First-principles data

NbAlB4 in No. 191 by PBEsol → average volume per atom 8.8 Å³ per atom
ThCu2P2(10-11) slab in No. 164 by r²SCAN → surface energy per unit area 0.70 J m-2